Computed values

Crystal, Symmetry, Case, Theory, Remark, Result
HCuOF, P2₁/c, "point defect Zn_{Cu}, 1 out of 8", PBEsol, -, net magnetic moment of the simulation cell (spin only) 1 Bohr magnetons; maximum local spin moment 0.623 Bohr magnetons
Mo2SSe2Te, -, "Br substituting for S in a sheet, 25% Br", PBEsol, doubtful, net magnetic moment of the simulation cell (spin only) 0.500 Bohr magnetons; maximum local spin moment 0.138 Bohr magnetons
dimagnesium silicate (Mg₂SiO₄), Cmc2₁, "point defect Nb_{Si}, 1 out of 6", MVS, -, net magnetic moment of the simulation cell (spin only) 1.001 Bohr magnetons; maximum local spin moment 0.723 Bohr magnetons
InGaSeTe, P6₃mc, "point defect Cd_{In}, 1 out of 8", PBEsol+D3(BJ), doubtful, net magnetic moment of the simulation cell (spin only) 0.476 Bohr magnetons; maximum local spin moment 0.018 Bohr magnetons
InGa₃AlSb₅, Cm, "point defect v_{Ga}[0] (site 2 of 3), 30 atoms per supercell", PBEsol, "doubtful: the moment doesn't fit the electron count, so bands are partly filled on this k-mesh", net magnetic moment of the simulation cell (spin only) 0.555 Bohr magnetons; maximum local spin moment 0.052 Bohr magnetons
TiSn3S8, R-3m, "neutral Sn interstitial, 24-atom cell", LDA, doubtful, net magnetic moment of the simulation cell (spin only) 0.000 Bohr magnetons; maximum local spin moment 0.000 Bohr magnetons
Sn₂Cr₃Se₈, C2/m, "point defect v_{Se}[0] (next to 2 Cr and 1 Sn), 26 atoms per supercell", HSEsol, -, net magnetic moment of the simulation cell (spin only) 18.4 Bohr magnetons; maximum local spin moment 3.499 Bohr magnetons
3R-silver indium oxide, -, "point defect Zn_{In}, 1 out of 7", HSE06, doubtful, net magnetic moment of the simulation cell (spin only) 0.996 Bohr magnetons
CsVP₂S₇, C2, "point defect Va_{S}[0] (site 4 of 4), 33 atoms per supercell", PBEsol, -, net magnetic moment of the simulation cell (spin only) 6 Bohr magnetons; maximum local spin moment 1.646 Bohr magnetons
Sc4N2Se3, C2/m, "neutral Sc vacancy (11-fold site), 27-atom cell", r2SCAN, doubtful, net magnetic moment of the simulation cell (spin only) 1.082 Bohr magnetons
BaRhF6, R-3m, "O substituting for F, 5.56% O", r2SCAN, -, net magnetic moment of the simulation cell (spin only) 4 Bohr magnetons; maximum local spin moment 0.807 Bohr magnetons
ordered InP₀.₅As₀.₅, Pmm2, "point defect v_{In}[0] (site 2 of 5), 32 atoms per supercell", r2SCAN, "doubtful: the moment doesn't fit the electron count, so bands are partly filled on this k-mesh", net magnetic moment of the simulation cell (spin only) 1.747 Bohr magnetons; maximum local spin moment 0.233 Bohr magnetons
Ca2BiSbO6, R3, "Pb substituting for Bi, 1 in 4", vdW-DF, -, net magnetic moment of the simulation cell (spin only) 1 Bohr magnetons; maximum local spin moment 0.197 Bohr magnetons
K2Li2RhO4, C2/m, "Na substituting for Li, 25% Na", r2SCAN, -, net magnetic moment of the simulation cell (spin only) 2 Bohr magnetons; maximum local spin moment 0.577 Bohr magnetons
B3 lithium chloride, -, "point defect Zn_{Li}, 1 out of 27", r2SCAN+rVV10, -, net magnetic moment of the simulation cell (spin only) 1 Bohr magnetons; maximum local spin moment 0.400 Bohr magnetons
RhIrB₂O₆, R3̄, "point defect Pt_{Ir}, 1 out of 4", HSE06, -, net magnetic moment of the simulation cell (spin only) 1 Bohr magnetons; maximum local spin moment 0.586 Bohr magnetons